Task: estimate the DFT (LDA) result for AuTeI (P21/c) (-1.5% biaxial strain in the (010) plane) (remark: doubtful: it includes the strain energy of another functional's geometry).
Answer: strain energy -1.479 meV per atom